DFT results

Q: What does PET-OMat-S (machine-learned potential) give for Co$_2$Ge$_2$TiZr (Cm, no. 8)?
A: The enthalpy of mixing ΔH$_{mix}$ from the P63mc end members TiCoGe and ZrCoGe is -3.291 meV per atom.